Simulation summary

Y3Ni8Zn in R3m was studied in r²SCAN, where its heat of formation equals -0.35 eV/atom.
Within r2SCAN+rVV10, Ba2SeS in Pmmn is found to have a B/G of 1.74, a longitudinal elastic wave velocity (v_l) of 4.06 km/s, a shear-wave speed c_s of 2.32 km/s, an average elastic wave velocity v_m of 2.57 km/s, a Debye temp. of 236 K and a lower limit of lattice thermal conductivity of 0.46 W m⁻¹ K⁻¹.